DFT results

nitrided SiO2/4H-SiC (polar faces), Si atom (bonded to 4 O at 1.61 to 1.75 Å; 2.5 Å from the defect's centre; 4.6 Å into the amorphous SiO2 from the interface at the Si face (0001) of 4H-SiC) at an O vacancy (charge +1; spin moment 1 μB; 5.4 Å into the amorphous SiO2 from the interface at the C face (000-1) of 4H-SiC) in a stack | PBEsol ΔSCF on HSE06 geometries (remark: atoms' shifts narrowly missed their lab check; one small model of the interface; the mean of any spin-split line; the carrier is trapped on other atoms nearby; the frozen core made Si's shifts 12% too large in test molecules; includes this model's interface dipole; not converged with the cell's size) | ΔBE(Si 2p) vs. the interior average of defect-free 4H-SiC 4.07 eV
SiO2-on-silicon system with (110) substrate orientation, Si atom (bonded to 3 Si at 2.33 to 2.36 Å; 2.2 Å from the defect's centre; 2.9 Å into the Si from the interface) at a Si vacancy (charge -1; spin moment 1 μB; 2.9 Å into the Si from the interface) in a stack | HSE06 ΔSCF (remark: atoms' shifts narrowly missed their lab check; one small model of the interface; the mean of any spin-split line; includes a move of the unpaired electrons, which photoemission may not show; the frozen core made Si's shifts 12% too large in test molecules) | Si 2p core-level binding-energy shift ΔEB from the average peak position inside the pristine silicon -1.13 eV